[DFT-r2SCAN] full-Heusler HfMnRh2: density of states at the Fermi level with spin-orbit coupling = 0.19 per eV per atom, cohesive energy E_c including the spin-orbit interaction = 5.77 eV per atom
[DFT-r2SCAN] Ti3IrAl2C (space group Fd-3m): density of states at the Fermi level with spin-orbit coupling = 0.69 per eV per atom, cohesive energy E_c including the spin-orbit interaction = 5.93 eV per atom
[r2SCAN+rVV10] Rb3HgNp3S8 (space group C2/m): density of states at the Fermi level with spin-orbit coupling = 0.35 per eV per atom
[DFT-r2SCAN] Na3Hg2PdO6 (space group C2/m): density of states at the Fermi level with spin-orbit coupling = 0.18 per eV per atom
[DFT-r2SCAN] Co4Pt3 (space group I4/mmm): density of states at the Fermi level with spin-orbit coupling = 0.79 per eV per atom, cohesive energy E_c including the spin-orbit interaction = 4.90 eV per atom
[DFT-r2SCAN] Ta6Mo (space group C2/m): density of states at the Fermi level with spin-orbit coupling = 1.06 per eV per atom
[DFT-r2SCAN] Li2ScUS4 (space group P2/m): density of states at the Fermi level with spin-orbit coupling = 0.13 per eV per atom
[DFT-r2SCAN] Mg4MnTa3N8 (space group R-3m): density of states at the Fermi level with spin-orbit coupling = 0.29 per eV per atom, cohesive energy E_c including the spin-orbit interaction = 5.62 eV per atom